First-principles data

Calculations on Bi3Mn2O7 in P21 with DFT-HSE06 yield a calculated bandgap of 2.4 eV.
With DFT-HSE06, we obtain for Rb2AuH in Cmcm a calculated bandgap of 0.6 eV.
Calculations on KNa2LiH4 in Cmcm with DFT-HSE06 yield a calculated bandgap of 4.8 eV.
Calculations on Fe2RuGaC in P4/mmm with DFT-r2SCAN yield a calculated bandgap of 0.0 eV.
Calculations on Cs2GeB4S9 in C2 with DFT-HSE06 yield a calculated bandgap of 3.2 eV.
With DFT-HSE06, we obtain for Rb3Ho2TmO6 in C2/m (remark: 4f levels left out) a calculated bandgap of 5.1 eV.
With DFT-HSE06, we obtain for Li7Ca2CuN4 in Imm2 a calculated bandgap of 1.4 eV.
With DFT-HSE06, we obtain for Cu6MgO8 in Fm-3m a calculated bandgap of 0.0 eV.